Calculated properties

Crystal, Space group, System, Theory, Remark, Result
α-cristobalite SiO2(101) slab with single (Q3) silanols at a coverage of 4.9 nm⁻², -, "intact adsorbed AlI3, at a coverage of 0.61/nm²", r2SCAN on r2SCAN+rVV10 geometries, -, shift of the vacuum level by the adsorbate (relative to the adsorbate-free surface) 0.26 eV
defect complex of an oxygen vacancy and an added selenium atom near the a-Al2O3/a-InGaZnO4 heterointerface, -, 0.2 angstroms inside the InGaZnO4 (amorphous) from interface 1, HSE06, one site in one model; the glass itself may hold the carrier; the passivant doesn't stay bonded at the defect; includes a wider rearrangement of the stack; its depth differs with its charge; this method missed its lab check, transition level above valence band of amorphous InGaZnO4 (+4/+2) 2.28 eV
gallium phosphide, -, "Cu_Ga, charge -1, spin 1/2, about C1 symmetry, nucleus: P with 1 Cu at 2.29 Å and 3 Ga at 2.33 to 2.36 Å, 2.29 Å from the atom with the most spin", PBEsol on HSE06 geometries, the isotropic part lacks core polarization; in a test radical the isotropic part was over 25% off the all-electron value, isotropic ³¹P hyperfine coupling a 71.9 MHz; axial ³¹P hyperfine coupling b (A∥ = a + 2b) 31.8 MHz
tantalum nitride, P-6m2, Sn_Ta, r2SCAN, -, Bader charge of Sn 1.13 e; magnetic moment of Sn 0 μB; relaxation volume 4.6 Å³; shortest Sn-N distance 2.36 Å; shortest Sn-Ta distance 2.91 Å
"Si2H6* ⟶ SiH3SiH2* + H* on a 3.4 nm⁻² EtCp-precovered, Si-terminated CoSi2(111) surface", -, 1.49 nm² of surface per periodic cell, rev-vdW-DF2, "the layer has a lower arrangement that the search missed; the barrier may be too high, as the path starts above the reactants' lowest state; a lower path may have been missed", Si-H distance in the transition state (breaking bond) 1.92 Å; magnitude of the transition state's imaginary frequency (rigid slab) 1118 cm-1; net Bader charge on the adsorbate in the transition state -0.29 e; zero-point correction to the forward barrier -0.09 eV
amorphous In-Ga-Zn-O (In:Ga:Zn = 5:1:6), -, "O atom (bonded to 3 In and 2 Zn; 2.87 Å from the defect) at an O vacancy (charge 0; the missing O was bonded to 1 In, 1 Ga and 2 Zn; nearest metals Ga at 1.4 Å, Zn at 1.6 Å, Zn at 1.7 Å, In at 2.7 Å and Zn at 3.3 Å)", LAK on r2SCAN geometries, such values missed their lab check; a learned potential made the glass, quadrupole coupling C_Q of ¹⁷O 2.87 MHz
a-Ga-Zn-O (cation ratio Ga:Zn = 1:1), -, "O atom (neighbours Ga at 1.89 Å (which has 5 O), Ga at 1.97 Å (4 O), Zn at 2.05 Å (4 O), Zn at 2.11 Å (4 O)), pristine, quenched model 7, 1 eV broadening, energies calibrated against the measured ZnO peak", LAK with a full core hole on r2SCAN geometries, such values missed their lab check; a learned potential made the glass, onset of the O K-edge absorption (where the cross-section reaches 0.25 Mb) 532.62 eV; centroid of the O K-edge absorption (over 528 to 548 eV) 538.64 eV; peak energy of the O K-edge absorption (1st of 2 peaks) 535.0 eV; peak energy of the O K-edge absorption (2nd of 2 peaks) 538.9 eV
Si, Fd-3m, "interstitial Si at the perfect screw dislocation, Burgers vector 1/2⟨110⟩, line along ⟨110⟩, core structure: glide set, reconstructed with a double period, one defect per 15.4 Å of line", HSE06 on r2SCAN geometries, the same calculation in r2SCAN missed its lab check; may include the metastable core's own relaxation; the clean core has a lower form, "binding energy to the dislocation (positive if they attract, Fermi level at mid-gap, charge 0 at the core and +2 in the bulk) 2.48 eV; binding energy to the dislocation (positive if they attract, charge 0) 2.78 eV; binding energy to the dislocation (positive if they attract, charge -1) 2.94 eV"
the gas-phase dissociative ionization e⁻ + Cr(C2Me2)(CO)4 → Cr(C2Me2)(CO)3⁺ + CO + 2 e⁻, -, C2Me2: 2-butyne, ωB97M-V//ωB97X-D3(BJ), not checked against measurements; far from the other functionals; a ground state's spin is unsure, thermochemical threshold energy at 0 K 7.72 eV
CH2(ads) → CH(ads) + H(ads) on Al-terminated NiAl(100), -, -, harmonic transition-state theory on optB88-vdW//rev-vdW-DF2, the same calculation in rev-vdW-DF2 missed its lab check on barriers, "log10 of the forward rate constant in s⁻¹ (200 °C) -2.6; log10 of the forward rate constant in s⁻¹ (300 °C) 0.3; log10 of the forward rate constant in s⁻¹ (400 °C) 2.3; log10 of the backward rate constant in s⁻¹ (300 °C, per site at unit coverages) -0.8"
LaF3 (0001) surface, -, "ligand transfer F* + HfCl4 → Cl* + HfFCl3, which hands Cl to a top La atom (originally bonded to 9 F), simulation cell with a 1.33 nm² cross-section parallel to the surface", RPBE//r2SCAN+rVV10, r2SCAN+rVV10 missed its lab check on barriers; a higher saddle may lie on the way; a lower path may exist, "activation barrier (from the adsorbed state) 0.26 eV; transition-state energy (relative to the separated reactants) 0.31 eV; reverse barrier (from the adsorbed products) 0.65 eV; overall barrier (largest rise from any state to a later one, desorption included) 0.31 eV"
the gas-phase protolysis WH3Cl3 + H2 → WH4Cl2 + HCl, -, -, CCSD(T)//ωB97X-D3(BJ), "the same calculation in ωB97M-V missed its lab check on activation energies; a lower saddle may exist; its basis overbinds saddles with such heavy atoms, so the barrier is probably too low", "activation enthalpy at 298 K (from separated reactants, singlet path) 124.9 kJ/mol"
a-In-Zn-O (cation ratio In:Zn = 5:1), -, O atom (of those within 4 Å) whose 1s level changes most at an O vacancy (charge +2), HSE06 on r2SCAN geometries, such values missed their lab check; a learned potential made the glass; some sites aren't minima in HSE06; some sites include a lasting rearrangement of the glass, size of the quadrupole coupling C_Q of ¹⁷O (mean over 34 sites) 3.37 MHz; size of the quadrupole coupling C_Q of ¹⁷O (lowest of 34 sites) 1.22 MHz; size of the quadrupole coupling C_Q of ¹⁷O (highest of 34 sites) 6.99 MHz; scatter (1σ) of the size of the quadrupole coupling C_Q of ¹⁷O (over 34 sites) 1.41 MHz; size of the quadrupole coupling C_Q of ¹⁷O (mean over the 4 sites where it's bonded to 2 In and 1 Zn) 3.75 MHz; size of the quadrupole coupling C_Q of ¹⁷O (mean over the 7 sites where it's bonded to 3 In) 5.17 MHz
Sn at the Ru(0001)/bcc Ta(110) coincidence interface, -, "energetically preferred site, coverage of one solute per 0.76 nm², surface cells matched 6:5, misorientation 19.5°, Ta in-plane strains 0.2% and -1.8%", r2SCAN, "an idealized interface, with no sites tried inside the Ta", shortest Sn-Ru distance from the solute 2.69 Å; shortest Sn-Ta distance from the solute 2.82 Å; Bader charge of the Sn solute 0.25 e; Voronoi volume of the Sn solute 15.5 Å³
"aminated m-HfO2(001) (3.8 μ-NH2 nm⁻², 3.8 μ-OH nm⁻²)", -, "surface Hf atom (bonded to 5 O and N, and to N of the adsorbate; 1.2 Å below the adsorbate-free surface's top heavy atom) beside intact adsorbed NH3, at a coverage of 0.95/nm²", HSE06 ΔSCF on r2SCAN+rVV10 geometries, "its lab check passed, but had no case like this; the surface is metastable, as it has a lower form; its calibration, in a metal, may not carry over; less sure for a transition metal in a compound", "core-level Hf 4f7/2 binding energy (from the vacuum level of the adsorbate-free surface, calibrated to one measured line) 20.58 eV"
aqueous [MnI(H2O)5]⁺, -, "octahedral, sextet", ωB97M-V/SMD//B3LYP-D4 with no outer waters, -, HOMO energy -8.678 eV; LUMO energy (may be a diffuse state) 0.382 eV; continuum solvation energy -356.7 kJ/mol; dipole moment (about the center of mass) 17.55 D
alpha-alumina, -, "Hf_Al-Si_Al associate, charge +1, spin 1/2, about C3 symmetry, nucleus: Al with 6 O at 1.80 to 2.10 Å, 2.94 Å from the atom with the most spin, mean of 3 alike", r2SCAN on HSE06 geometries, this charge is never the stable one; the isotropic part lacks core polarization, isotropic ²⁷Al hyperfine coupling a -2.98 MHz; axial ²⁷Al hyperfine coupling b (A∥ = a + 2b) 0.58 MHz
aqueous-phase [Ru(C2H4NO2)2(OH)(H2O)], -, "octahedral, doublet, ligand bound by 2 amine N and 2 carboxyl O; ligand, in any protonation state: glycinate", ωB97M-V/SMD//B3LYP-D4 with no outer waters, -, intrinsic atomic orbital charge on Ru 1.24 e; mean intrinsic atomic orbital charge per glycinate ligand -0.44 e; intrinsic atomic orbital charge on the water ligand 0.19 e; intrinsic atomic orbital charge on the hydroxide ligand -0.55 e; intrinsic atomic orbital charge on the most positive H 0.443 e; spin population on Ru 0.88
gas-phase dissociation Ga(NH2)(NHtBu)2⁺ → Ga(NH2)(NHtBu)⁺ + NHtBu, -, -, ωB97M-V//ωB97X-D3(BJ), not checked against measurements, dissociation energy at 0 K 2.09 eV
Ca-substituted polar orthorhombic Hf0.5Zr0.5O2 with Ca on 6.25% of cation sites and 3.12% of the O sites vacant to compensate it, -, "biaxially strained (-2%) (001) film, single Hf15Zr15Ca2O62 SQS, coherent polarization reversal, O-crossing path through Pbcm (cation planes traversed)", r2SCAN+rVV10, this method missed its lab check; real films switch at far lower fields, intrinsic coercive field from the path's steepest slope (forward) 19.7 MV/cm; intrinsic coercive field from the path's steepest slope (backward) 19.5 MV/cm
cobalt monosilicide, P213, "self-supporting film (orientation (100), thickness 1.1 nm), 20 atomic layers, both surfaces ending in Co/Si, truncated 0.87 Å above the next Co/Si layer, ordered top-side Cl adsorbate layer, 5.2 × 10¹⁴ atoms/cm²", RPBE on rescaled r2SCAN geometries, functionals differ widely on its moments, largest atomic magnetic moment 0.17 μB; lowest atomic magnetic moment (negative if opposed to the largest) -0.13 μB; net sum of the atomic magnetic moments (per 21-atom cell) 0.27 μB
Ti substituting for Al at the Σ9 (221)[1-10] symmetric tilt grain boundary in CsCl-type RuAl, -, 3.75 solute atoms per nm², r2SCAN, the solute's site lies off the boundary plane, "shortest Ti-Ru distance 2.54 Å; shortest Ti-Al distance 2.93 Å; Bader charge of the Ti solute 1.49 e; expansion normal to the boundary, relative to the clean one 0.04 Å"
fluorinated bixbyite In2O3(111) at a bridging F coverage of 3.4 nm⁻², -, "reacted MoF6 (split into F5MoO (with O from the slab, on In) and F (on In)), at a coverage of 0.56/nm²", r2SCAN on r2SCAN+rVV10 geometries, other products may be lower, shift of the vacuum level by the adsorbate (relative to the adsorbate-free surface) 0.26 eV
nickel monosilicide, Pnma, "vacancy-mediated migration of calcium, substitutional on the Si site, paired with a Si vacancy, b < a < c setting", PBEsol on r2SCAN geometries, not checked against measurements; the host rearranges differently round the pair and the lone vacancy, solute-vacancy binding energy (positive if they attract) 0.79 eV
cubic diamond (carbon), -, "F_i, charge state -1, free-carrier scattering neglected, defect concentration 1 × 10²⁰ cm⁻³", PBEsol (partly with r2SCAN force constants) + T-matrix and Boltzmann transport, "the same calculation in r2SCAN missed its lab check on dopants that give free carriers; from a small supercell, whose images affect the defect strongly; rough, as an atom is too loosely held to be harmonic", mean phonon-defect scattering rate from the force-constant change alone (4 THz) 0.38 ns⁻¹; mean phonon-defect scattering rate from the force-constant change alone (6 THz) 3.3 ns⁻¹; mean phonon-defect scattering rate from the force-constant change alone (8 THz) 46 ns⁻¹; mean phonon-defect scattering rate from the force-constant change alone (12 THz) 140 ns⁻¹; mean phonon-defect scattering rate from the force-constant change alone (16 THz) 110 ns⁻¹; mean phonon-defect scattering rate from the force-constant change alone (24 THz) 110 ns⁻¹
Ta, Im-3m, "randomly placed Cu atoms on Ta sites, 6.0 per 100 lattice sites, atoms at rest, averaged over directions", PBEsol + Kubo-Greenwood, -, residual resistivity 26.9 μΩ cm; residual resistivity per defect concentration 4.5 μΩ cm per % of sites
extra Ni atom in porous OSG (SiCOH) with CH3:Si = 2:3, -, "defect charge +1, ensemble average over cells", r2SCAN+rVV10 on r2SCAN geometries, not checked against measurements; the glass is a bond-switching model, barrier to migrate 10 Å from its lowest site 1.09 eV
individual Ga atom on an uncovered MgO(100) substrate, -, -, transition-state theory on HSE06//r2SCAN+rVV10 with r2SCAN+rVV10's prefactor, "the same calculation in r2SCAN+rVV10 missed its lab check on barriers; only a scale, as the barrier is under 3 kT", rate per path of hopping in the easiest direction (250 °C) 1.2e+11 s⁻¹; rate per path of hopping in the easiest direction (400 °C) 2.1e+11 s⁻¹
"Hf0.5Zr0.5O2 in the antipolar Pbca structure, dual-substituted on the cation sublattice with 6.25% Mg and 12.5% Ta", -, "0 GPa, Hf13Zr13Ta4Mg2O64 quasirandom supercell, single configuration", r2SCAN+rVV10, -, mean Bader charge of Ta 3.03 e; mean Bader charge of Hf 2.73 e; mean Bader charge of Zr 2.69 e; mean Bader charge of Mg 1.78 e; mean Bader charge of O -1.34 e
OH-terminated m-ZrO2(-111) (4.5 bridging OH nm⁻²), -, "surface Zr atom (bonded to 6 O, and to I of the adsorbate; 1.7 Å below the adsorbate-free surface's top heavy atom) beside reacted HI (split into I (on Zr) and H (on O)), at a coverage of 0.75/nm²", PBEsol ΔSCF on r2SCAN+rVV10 geometries, "its lab check passed, but had no case like this; its calibration, in a metal, may not carry over; other products may be lower; less sure for a transition metal in a compound", "core-level Zr 3d5/2 binding energy (from the vacuum level of the adsorbate-free surface, calibrated to one measured line) 185.82 eV"
hafnium diboride, P6/mmm, "carbon hopping between interstitial positions, at the highest saddle for in-plane diffusion in (001), C coordinated by 2 B, host B displaced off lattice sites", r2SCAN, -, Bader charge of C -2.33 e; Bader volume of C 10.4 Å³
"tetragonal-phase (P4mm) PbTiO3 (001) capacitor with a SrO-ended SrRuO3(001) lower electrode and a Pd(001) upper electrode, shorted", -, "N = 17 cation planes, TiO2 termination, cubic-perovskite SrRuO3 and fcc Pd strained into registry with the film, abrupt monodomain model, down-polarized", HSE06 band edges on the r2SCAN+rVV10 line-up, "this method missed its lab check; carriers spilled into the film in r2SCAN+rVV10, so barriers and fields reflect a pinned band edge, not the interface", electron barrier (interface that the polarization points away from) 1.43 eV; electron barrier (interface that the polarization points toward) 0.11 eV; hole barrier (interface that the polarization points away from) 1.45 eV; hole barrier (interface that the polarization points toward) 2.77 eV